Task: estimate the rev-vdW-DF2 result for the decomposition of surface-bound SiH4 to surface-bound SiH3 and H on Mo(110) with 2.9 coadsorbed (CH3)3CN per nm² (simulation cell of 1.75 nm² in the surface plane) (remark: this method missed its lab check on clean surfaces' barriers).
Answer: energy of the transition state relative to the gas-phase reactant -2.12 eV